Calculated properties

Compound; Symmetry; System; Theory; Result
niobium oxide trichloride; #136; -1.2% biaxial strain in the (001) plane; r2SCAN+D3(BJ); "E(ε) − E(0) 1.085 meV per atom; average in-plane normal stress (+ tensile, − compressive) -0.444 GPa"
germanium(II) selenide; -; two-dimensional crystal, +3% biaxial strain in its plane; PET-OMAD-S (machine-learned potential); "E(ε) − E(0) 12.96 meV per atom; mean in-plane stress (σxx + σyy)/2 (negative in compression) 1.565 N/m"
CdHgS2; #160; +1.2% biaxial strain in the (0001) plane; r2SCAN; "E(ε) − E(0) 2.041 meV per atom; average in-plane normal stress (+ tensile, − compressive) 1.155 GPa"
Ag4In; P-6m2; +1.2% biaxial strain in the (0001) plane; PBEsol; "E(ε) − E(0) 2.212 meV per atom; average in-plane normal stress (+ tensile, − compressive) 1.645 GPa"
BaSrIn2O5; #9; +1.5% uniaxial strain along [100], other dimensions held; PBE; "E(ε) − E(0) 1.507 meV per atom; uniaxial stress (tension positive) 1.903 GPa"
ThGa2; #141; +1.6% biaxial strain in the (001) plane, other dimensions held; MACE-MPA-0 (machine-learned potential); "E(ε) − E(0) 8.051 meV per atom; average in-plane normal stress (+ tensile, − compressive) 3.465 GPa"
β-quartz silicon(IV) oxide; -; +3% biaxial strain in the (11-20) plane; PET-OMat-S (machine-learned potential); "E(ε) − E(0) 16.51 meV per atom; average in-plane normal stress (+ tensile, − compressive) 6.267 GPa"
Mo3WS8; -; two-dimensional crystal, +3.2% biaxial strain in its plane; PBE; "E(ε) − E(0) 28.50 meV per atom; mean in-plane stress (σxx + σyy)/2 (negative in compression) 4.711 N/m"
zinc blende aluminum monophosphide; #216; +1.6% uniaxial strain along [110]; r2SCAN; "E(ε) − E(0) 2.176 meV per atom; uniaxial stress (tension positive) 2.113 GPa"
Ge7Si; Amm2; +6.75% shear strain between [001] and [100]; PBE; "E(ε) − E(0) 17.89 meV per atom; shear stress 3.696 GPa"
PbRu3O8; #65; -1.5% biaxial strain in the (001) plane, other dimensions held; SevenNet-0 (machine-learned potential); "E(ε) − E(0) 6.189 meV per atom; average in-plane normal stress (+ tensile, − compressive) -5.777 GPa"
Ge4SSe3; #6; -3% biaxial strain in the (001) plane, other dimensions held; LDA; "E(ε) − E(0) 16.06 meV per atom; average in-plane normal stress (+ tensile, − compressive) -3.991 GPa"
InGaPAs; #6; -1.5% biaxial strain in the (100) plane; LDA; "E(ε) − E(0) 5.302 meV per atom; average in-plane normal stress (+ tensile, − compressive) -2.450 GPa"
HfZrTi2O8; #6; +3% shear strain between [001] and [010]; PBEsol; "E(ε) − E(0) 1.970 meV per atom; shear stress 1.112 GPa"
Zr2S3Te; Pmn21; -2% biaxial strain in the (010) plane; LDA; "E(ε) − E(0) 9.467 meV per atom; average in-plane normal stress (+ tensile, − compressive) -3.236 GPa"
Mn5FeGe2; #38; +3% shear strain between [100] and [010]; PET-OMat-S (machine-learned potential); "E(ε) − E(0) 0.987 meV per atom; shear stress 0.900 GPa"